Calculated properties

crystal; system; theory; remark; ligand uptake energy (negative = exothermic) [eV]
fluorinated monoclinic ZrO2(-111), with 18.0 F per nm²; "reaction Zr* + PMe3(g) → Zr(PMe3)* at a top Zr atom (originally bonded to 6 F; already out on the surface, 6.4 Å from its lattice site), in a rebuilt form of the surface, 1.33 nm² cell"; ωB97M-V//r2SCAN+rVV10; "not checked against measurements; a state may be metastable; the surface has many rebuilt forms, and lower ones may exist; the surface is metastable, as it has a lower form"; -1.66
bare (0001) surface of α-Al2O3; reaction AlCl3(THF)* + THF(g) → AlCl3(THF)2* at a top Al atom (originally bonded to 3 O), 1.37 nm² cell; RPBE//r2SCAN+rVV10; "not checked against measurements; a state may be metastable; crowded by its periodic images"; 0.33
(100) facet of HfF4; reaction Hf(tfac)* + F* + Htfac(g) → Hf(tfac)2* + HF(g) (tfac = trifluoroacetylacetonate) at a top Hf atom (originally bonded to 6 F), 1.52 nm² cell; ωB97M-V//r2SCAN+rVV10; "not checked against measurements; a state may be metastable"; -0.24